Simulation summary

At the r²SCAN level, cubic Ga4Ni12C3 (space group Im-3m, No. 229) shows a calculated energy band gap of 0.00 eV.

At the HSE level, tetragonal MgCs3Cl5 (space group I4/mcm, No. 140) shows a calculated energy band gap of 5.99 eV.

According to r²SCAN, Dy10TiSi9O34 (space group Cm) (remark: 4f levels left out) has a calculated energy band gap of 3.91 eV.

According to HSEsol, tetragonal ZnCa2H6 (space group P4_2/mnm, No. 136) has a calculated energy band gap of 3.18 eV.

According to HSE, tetragonal CuK2SbSe4 (space group I-4, No. 82) has a calculated energy band gap of 1.57 eV.

At the r2SCANh level, monoclinic Zr22UCaO24N16 (space group Pm, No. 6) shows a calculated energy band gap of 2.69 eV.

According to an optimally tuned hybrid with spin-orbit coupling, tetragonal ZnHg3S4 (space group I-42m, No. 121) has a calculated energy band gap of 1.07 eV.

At the HSE level, orthorhombic PtRb2P2 (space group Cmcm, No. 63) shows a calculated energy band gap of 1.42 eV.

According to HSE, rhombohedral IrInS3 (space group R3m, No. 160) has a calculated energy band gap of 1.71 eV.

According to evGW0, tetragonal SnGe6Si (space group I-42m, No. 121) has a calculated energy band gap of 0.61 eV.

According to HSE, GaSiSe (space group R-3m) has a calculated energy band gap of 1.53 eV.

When WSi2 (hexagonal, P6222) is measured, the band gap is 0.4 eV (film, thermal gap from intrinsic region above 800 K, metastable phase, sheet resistivity vs temperature). At the r²SCAN level, WSi2 (space group Cccm) shows a calculated energy band gap of 0.00 eV.

At the HSE level, monoclinic VSiO3 (space group C2/c, No. 15) shows a calculated energy band gap of 3.45 eV.

According to HSE, CdZnSn2N4 (space group Pc) has a calculated energy band gap of 1.07 eV.

At the HSE level, trigonal Y2CBr2 (space group P-3m1, No. 164) shows a calculated energy band gap of 1.56 eV.

At the r2SCAN+rVV10 level, K2TaNbO4 (space group Pmma) shows a calculated energy band gap of 1.60 eV.